First-principles data

With DFT (PBEsol), we obtain for HfTa2Ge6 [C222] (-1% biaxial strain in the (100) plane) an electronic density of states near the Fermi level (within about 0.2 eV) of 0.243 states/eV per atom, a strain energy of 4.335 meV atom⁻¹ and a mean in-plane normal stress in the tension-positive convention of -4.201 GPa.
With PBE+D2, we obtain for 1T-titanium diselenide (under biaxial strain of +1.5% in the (0001) plane, other dimensions fixed) an electronic density of states near the Fermi level (within about 0.2 eV) of 0.301 states/eV per atom and an average band velocity magnitude at E$_{F}$ of 3.834 10⁵ m/s.
Calculations on Na2Mn2AsSb [P4mm] (+2.4% uniaxial strain along [110]) with PET-OMat-S (machine-learned potential) yield a strain energy of 1.143 meV atom⁻¹ and a σ (uniaxial, tension positive) of 0.882 GPa.
Calculations on InAlPAs [Pmm2, orthorhombic] (under biaxial strain of -1.5% in the (001) plane) with SevenNet-l3i5 (machine-learned potential) yield an atomic volume of 24.5 Å^3/atom.
With DFT (PBEsol), we obtain for ordered MgS$_{0.5}$Se$_{0.5}$ [P3m1, trigonal] an enthalpy of formation of -1.31 eV per atom.
With CHGNet 0.3.0 (machine-learned potential), we obtain for Co6Cu [R-3m] (+1% biaxial strain in the (0001) plane) an atomic volume of 11.1 Å^3/atom.
With PBE+D3(BJ), we obtain for rock-salt gallium arsenide [Fm$\bar{3}$m, cubic] an electronic density of states near the Fermi level (within about 0.2 eV) of 0.552 states/eV per atom, an average band velocity magnitude at E$_{F}$ of 9.353 10⁵ m/s and a relative energy vs. the sphalerite-type polymorph of 239.6 meV atom⁻¹.
Calculations on Ni2GeSi [Pmn21] (+1.2% uniaxial strain along [001]) with DFT (PBE) yield a longest Ge bond length in the first coordination shell of 2.767 angstrom and an average Poisson strain of -0.358 %.
With DFT (PBEsol), we obtain for SrCaHf$_{2}$O$_{6}$ [P4/mmm, tetragonal] a computed smallest direct gap of 3.956 eV.
Calculations on Bi2MnFeO6 [R3] (+3% biaxial strain in the (0001) plane) with SevenNet-l3i5 (machine-learned potential) yield an atomic volume of 13.4 Å^3/atom.
Calculations on fluorite calcium fluoride (under biaxial strain of -1% in the (001) plane) with PBE+D3(BJ) yield a computed smallest direct gap of 7.577 eV. In the lab, unstrained CaF2 (fluorite, Fm-3m) shows a smallest direct gap of 11.7 eV (single crystal, Γ15-Γ1 interband transition, above exciton peak, reflection spectra).
Calculations on orthorhombic silicon diphosphide [Pbam, orthorhombic] (+4.5% [010]/[001] shear strain) with r2SCAN+D3(BJ) yield an average nearest-neighbour interatomic distance of 2.240 angstrom, a shortest P nearest-neighbour distance of 2.232 angstrom and a longest P bond length in the first coordination shell of 2.326 angstrom.